Computed values

clinopyroxene NaTiSi₂O₆ by r2SCAN meta-GGA (remark: the magnetic order is undecided) -> total magnetic moment per atom 0.10 μB per atom
Y₂Cu₂In (space group P4/mbm, tetragonal) by r2SCAN meta-GGA -> volume per atom 21.1 Å³ per atom
Ni₅Pt₃ (space group Immm, orthorhombic), (114)-oriented surface by r2SCAN meta-GGA -> vacuum work function 4.97 eV
bismuth orthophosphate (space group I4₁/amd, tetragonal), (100)-oriented surface by r2SCAN meta-GGA -> surface energy σ 0.45 J/m2